Calculated properties

Crystal, Symmetry, System, Functional, Remark, Minimum Li–O interatomic distance in charge state 0 [Å]
YAG (YAG), "Ia-3d, #230", Li at an interstitial site, r2SCAN, this charge state isn't settled, 1.80